Calculated properties

r²SCAN+rVV10 predicts that ordered Mg$_{0.25}$Hg$_{0.75}$Se (P$\bar{4}$3m, cubic) has a mean atomic volume of 28 Å³/atom.